diamond cubic Si (Fd-3m), Al on Si's site next to interstitial Ni, charge 0, spin 1/2, about Cs symmetry, nucleus: Si with 4 Si at 2.36 Å, 5.88 Å from the atom with the most spin, mean of 2 alike
functional: HSE06
remark: the isotropic part lacks core polarization
A_iso(²⁹Si): -11.1 MHz
²⁹Si anisotropic hyperfine parameter b (with A∥ = a + 2b): -2.04 MHz